DFT results

HSE run on β-Ga2O3 [C2/m], Si on Ga's site next to a vacancy of Ga, charge -1, spin 1/2, on the Ga site with 4 O at a mean 1.84 Å and the Ga site with 4 O at a mean 1.84 Å, about Cs symmetry, nucleus: Ga with 6 O at 1.91 to 2.05 Å, 2.05 Å from the atom with the most spin, mean of 2 alike (remark: this charge is never the stable one) finished: quadrupole coupling eQVzz/h of ⁶⁹Ga = 11.1 MHz, field-gradient asymmetry η = 0.58, net spin on the atom (in its Voronoi cell) = -0.005 electrons, net s spin on the atom (in its PAW sphere) = -0.005 electrons, net p spin on the atom (in its PAW sphere) = -0.005 electrons, net d spin on the atom (in its PAW sphere) = 0.003 electrons
HSE run on wurtzite GaN [P63mc], B on Ga's site next to a vacancy of Ga, charge 0, spin 3/2, about C1 symmetry, nucleus: Ga with 4 N at 1.92 to 2.00 Å, 2.0 Å from the atom with the most spin finished: quadrupole coupling eQVzz/h of ⁶⁹Ga = 14.4 MHz, field-gradient asymmetry η = 0.80, net spin on the atom (in its Voronoi cell) = -0.004 electrons, net s spin on the atom (in its PAW sphere) = -0.005 electrons, net p spin on the atom (in its PAW sphere) = -0.010 electrons, net d spin on the atom (in its PAW sphere) = 0.008 electrons